DFT results

Ga2GeTe [P-4m2, tetragonal]
functional: r²SCAN+rVV10
calculated band gap: 0.7 eV

Bi5Pt3Sn [P31m, trigonal]
functional: r2SCAN meta-GGA
mean atomic volume: 26 Å³ per atom

Pr3Si2 [P4/mbm, tetragonal], (310) slab
functional: r2SCAN meta-GGA
work function φ: 3.1 eV

Y2Ir3Si5 [Ibam], (010) surface
functional: DFT-LDA
work function φ: 4.2 eV

YZrO3 [C2], interstitial Ni
functional: r²SCAN, against HSE06's band edges
donor transition level below the conduction band minimum: 0.57 eV

C3NTa4 [Pm-3m, cubic], (100) slab
functional: r2SCAN meta-GGA
r2SCAN molecular adsorption energy of NH3: -1.08 eV

CdGe2P4Zn [I-4, tetragonal], nickel dopant on a germanium site (NiGe)
functional: the study of a defect (r²SCAN, against HSE06's band edges)
energy of formation of the defect with the Fermi energy at the gap centre, in the growth limit that favours it: 1.67 eV
defect formation energy E_f (most stable site, EF at mid-gap, growth conditions favoring the defect): 1.65 eV

ullmannite-type IrSbSe, (210) slab
functional: r2SCAN meta-GGA
specific surface energy: 1.4 J m⁻²

ScInS3 [I41/amd]
functional: r2SCAN meta-GGA
hydrogenic donor binding energy: 81.5 meV
donor Bohr radius: 6.52 Å
static permittivity εs in the screened Coulomb potential of a point charge: 13.0

Ag8La7O16Y [R-3m, rhombohedral]
functional: B3LYP
calculated band gap: 4.5 eV

Cu2SiTe3 [Cc, monoclinic]
functional: r²SCAN+rVV10
calculated smallest direct gap: 0.51 eV

Ba3Ge5 [Cmcm, orthorhombic], (111) slab
functional: DFT-LDA
specific surface energy: 0.6 J m⁻²